Simulation summary

thermal atomic layer deposition of Ru on Ru(0001) using [RuCl2(CO)3]2 and B2H6 (doses: 10 Pa for 2 s then 100 Pa for 10 s, with 5 s purges) was studied in a mean-field microkinetic model on optB88-vdW//rev-vdW-DF2 (worse than guessing on published processes) (remark: this model missed its lab check; the model has no sink for the precursor's carbon, so any that stays limits growth; unlimited, CVD-like growth from an endless supply of gas), where its net Ru growth per cycle (200 °C) equals 37 atoms/nm², its net Ru growth per cycle (300 °C) equals 40 atoms/nm² and its net Ru growth per cycle (400 °C) equals 53 atoms/nm².